Calculated properties

DFT-r2SCAN gives zinc thioaluminate [Fd3̄m, cubic] a D_calc of 3.26 g/cm³ and an E_hull (compound itself excluded from the hull) of -24 meV atom⁻¹. In the lab, ZnAl2S4 (Fd-3m) shows a density of 3.3 g/cm³ (spinel).
r2SCAN+rVV10 predicts that Mg₃Si₄H₄Br₆ [P3̄m1, trigonal] has a D_calc of 2.99 g/cm³ and a cohesive energy of 3.41 eV atom⁻¹.
DFT-r2SCAN predicts that magnesium silicon phosphide [P4₁2₁2, tetragonal] has a D_calc of 2.20 g/cm³, an E_hull (compound itself excluded from the hull) of 71 meV atom⁻¹ and a cohesive energy of 3.75 eV atom⁻¹. Experimentally, MgSiP2 (chalcopyrite, I-42d) has a density of 2.3 g/cm³ (298 K, X-ray).
DFT-r2SCAN predicts that Ni₂₀Pt₉ [P3̄, trigonal] has a D_calc of 13.84 g/cm³, an E_hull (compound itself excluded from the hull) of 130 meV atom⁻¹, a cohesive energy of 4.94 eV atom⁻¹ and a total DOS at the Fermi energy of 1.20 per eV per atom.
r2SCAN+rVV10 predicts that Mo2S7 [P3m1] has a D_calc of 3.87 g/cm³, an E_hull (compound itself excluded from the hull) of 47 meV atom⁻¹ and a cohesive energy of 4.32 eV atom⁻¹.
r2SCANh predicts that Ca₁₆La₇Sb₈AsO₄₈ [P1, triclinic] has a D_calc of 5.13 g/cm³ and an E_hull (compound itself excluded from the hull) of 77 meV atom⁻¹.
DFT-r2SCAN gives NpZrN2 [R-3m] a D_calc of 10.99 g/cm³, an E_hull (compound itself excluded from the hull) of -33 meV atom⁻¹, a cohesive energy of 6.71 eV atom⁻¹ and a total DOS at the Fermi energy of 0.46 per eV per atom.
DFT-r2SCAN predicts that LiCu₃Zr₂O₆ [C2/m, monoclinic] has a D_calc of 5.07 g/cm³, an E_hull (compound itself excluded from the hull) of 61 meV atom⁻¹ and a cohesive energy of 5.75 eV atom⁻¹.
DFT-r2SCAN predicts that CoAlGe [Pnma, orthorhombic] has a D_calc of 6.18 g/cm³, an E_hull (compound itself excluded from the hull) of 133 meV atom⁻¹, a cohesive energy of 4.29 eV atom⁻¹ and a total DOS at the Fermi energy of 0.55 per eV per atom.
DFT-r2SCAN gives Ti₅Fe₄In₂ [Cmmm, orthorhombic] a D_calc of 6.68 g/cm³, an E_hull (compound itself excluded from the hull) of 55 meV atom⁻¹, a cohesive energy of 4.44 eV atom⁻¹ and a total DOS at the Fermi energy of 0.66 per eV per atom.
DFT-r2SCAN predicts that W6Re8Os [P42/mnm] has a D_calc of 20.14 g/cm³, a cohesive energy of 7.72 eV atom⁻¹ and a total DOS at the Fermi energy of 0.573 per eV per atom.
DFT-r2SCAN gives RuOs [Pmma, orthorhombic] a D_calc of 17.60 g/cm³, an E_hull (compound itself excluded from the hull) of -1 meV atom⁻¹, a cohesive energy of 7.18 eV atom⁻¹ and a total DOS at the Fermi energy of 0.62 per eV per atom.
DFT-r2SCAN gives CsLuSc₂Zr₂N₆ [P3̄m1, trigonal] a D_calc of 4.99 g/cm³, an E_hull (compound itself excluded from the hull) of 25 meV atom⁻¹, a cohesive energy of 6.20 eV atom⁻¹ and a total DOS at the Fermi energy of 0.11 per eV per atom.
r2SCAN+rVV10 gives AuRh2S4 [P-3m1] a D_calc of 6.84 g/cm³, a cohesive energy of 4.40 eV atom⁻¹ and a total DOS at the Fermi energy of 0.567 per eV per atom.
r2SCAN+rVV10 gives RaZn₃Se₄ [P3₁21, trigonal] a D_calc of 5.86 g/cm³, an E_hull (compound itself excluded from the hull) of 45 meV atom⁻¹ and a cohesive energy of 3.34 eV atom⁻¹.
r2SCAN+rVV10 gives MoHg₇As₆P₇ [R3, rhombohedral] a D_calc of 7.24 g/cm³, an E_hull (compound itself excluded from the hull) of 227 meV atom⁻¹ and a cohesive energy of 2.46 eV atom⁻¹.